Calculated properties

one-shot HSE06 on r2SCAN+rVV10 orbitals and geometries predicts that an unsupported (-111) nanosheet comprising 6 cationic layers of m-ZrO2 (P21/c) (with 2 H2O taken up on each face, doped with 1 Ge for Zr per 44 Å² cell, dopants in the middle layers) (remark: not checked against measurements) has a solution energy (taking up rutile GeO2 and giving off monoclinic ZrO2) of 1.119 eV per Ge.
r2SCAN on r2SCAN+rVV10 geometries predicts that a free-standing (101) film of 6 cation layers cut from tetragonal (P42/nmc) Hf0.5Zr0.5O2 (indexed on a 3.6 × 3.6 × 5.2 Å cell, Hf and Zr in alternate planes, with 2 H2O taken up on each face, doped with 1 Ge for Hf per 45 Å² cell, dopants in the second cation layer at the face with the higher vacuum level before doping) (remark: not checked against measurements) has a solution energy (taking up rutile GeO2 and giving off monoclinic HfO2) of -0.046 eV per Ge.